lithium fluoride (LiF) by r2SCAN+rVV10 => net magnetization 0.00 Bohr magnetons per atom